First-principles data

a-InGaZnO₄ at a low density of 5.53 g/cm³, O atom (bonded to 1 Ga and 3 Zn; 3.91 Å from the defect) at an O vacancy (charge +2; the missing O was bonded to 1 In, 1 Ga and 1 Zn; nearest metals Ga at 2.0 Å, Zn at 2.1 Å, In at 2.3 Å, Ga at 2.6 Å and Ga at 3.3 Å) by DFT-r2SCAN (remark: not checked against measurements; a learned potential made the glass; includes a lasting rearrangement of the glass; without the cell's charged background, about 0.2 eV higher per unit of positive charge; with the core hole its sign may differ) -> initial-state chemical shift of the O 1s binding energy from its mean in the defect-free film 0.05 eV, defect-induced initial-state shift in the O 1s binding energy of the same atom -0.03 eV